Compound & Space group & System & Theory & Result \\
\hline
tetragonal SrMoO4 & - & - & GLLB-SC & effective mass of electrons 3.23 m_0 \\
Na6AsPS8 & Pm & +2% uniaxial strain along [001] & PBEsol & total energy per atom referenced to zero strain 0.472 meV per atom; longitudinal stress in uniaxial tension (+) or compression (−) 0.334 GPa \\
ScAsO3 & R3m, rhombohedral & - & MACE-MPA-0 (machine-learned potential) & min. optical phonon freq. at Γ (imag. as negative) 166.0 cm⁻¹ \\
Hf3V4N7 & C2/m & - & r2SCAN & mean distance between the vanadium site and the 6 closest atoms 2.179 Å \\
MnPd2PtNi4 & P4/mmm & - & PBEsol & ρ_calc 11.65 g cm⁻³; mean nearest-neighbour (NN) spacing 2.577 Å; lattice constant a 3.719 Å; lattice constant c 7.188 Å; mean distance between the palladium site and the 12 closest atoms 2.600 Å \\
SrAg2S2 & I4_1/amd, tetragonal & +1.5% [100] uniaxial strain & HSE06 & cell volume per atom 24.5 Å³ per atom \\
Ag2BiGaSe4 & C2/m, monoclinic & in the Ag2BiInSe4 lattice & PBEsol & N(E) within ~0.2 eV of EF 0.242 states/eV per atom \\
YGa3Al2N6 & C222, orthorhombic & - & r2SCAN & B0 179 GPa \\
MoAg4 & I4/m & - & MACE-MPA-0 (machine-learned potential) & min. optical phonon freq. at Γ (imag. as negative) 102.1 cm⁻¹ \\
PdAl2 & Fm-3m, cubic & -0.5% (110) biaxial strain & HSE12s & N(E) within ~0.2 eV of EF 0.328 states/eV per atom; Fermi velocity averaged over the Fermi surface 12.42 10⁵ m/s; total energy per atom referenced to zero strain 0.526 meV per atom; average in-plane stress (tensile positive) -1.014 GPa \\
BiN2F5 & Immm, orthorhombic & - & OFR2 & calculated band gap Eg 2.73 eV \\
Cu2MnGa & Fm-3m, cubic & - & r²SCAN-L & net magnetic moment μ 0.93 μ_B/atom \\